compound & space group & system & method & remark & result \\
\hline
SiO2/Si(110) interface & - & Si atom (bonded to 3 Si at 2.35 to 2.40 Å; 2.2 Å from the defect's centre; 4.6 Å into the Si from the interface) at a Si vacancy (charge -1; spin moment 1 μB; 4.8 Å into the Si from the interface) in a stack & HSE06 ΔSCF & atoms' shifts narrowly missed their lab check; one small model of the interface; the mean of any spin-split line; includes a move of the unpaired electrons, which photoemission may not show; the frozen core made Si's shifts 12% too large in test molecules & core-level Si 2p binding-energy shift (relative to the same atom without the defect) -0.99 eV \\
diamond cubic Si & Fd-3m & B on Si's site next to interstitial Ni, charge -1, atom: Si with 1 B at 2.14 Å, 1 Ni at 2.37 Å and 3 Si at 2.37 to 2.43 Å, 2.1 Å from the defect & PBEsol ΔSCF on r²SCAN geometries & such values missed their lab check; one k-point can split like atoms by about 0.3 eV; the frozen core may make Si's shifts 10 to 20% too large & core-level Si 2p binding-energy shift (relative to the perfect crystal) -0.21 eV \\